Calculated properties

Compound & Space group & Functional & Bulk modulus B$_{0}$ [GPa] \\
\hline
VW$_{2}$Ge$_{3}$Si$_{3}$ & I4mm, #107 & DFT-PBEsol & 195 \\